When Fe5PdNi6 (Cmmm) (-3% strain applied along the [100] axis) is calculated with PBEsol+DMFT, the largest lasting moment of a d shell in the paramagnet is 2.359 μB and the largest instantaneous moment of a d shell is 2.652 μB. We ran PBEsol+DMFT on Ir2CuAl (P4/mmm) and found that its largest lasting moment of a d shell in the paramagnet is 0.031 μB, its largest instantaneous moment of a d shell is 0.465 μB and its mass enhancement of the quasiparticles is 1.008.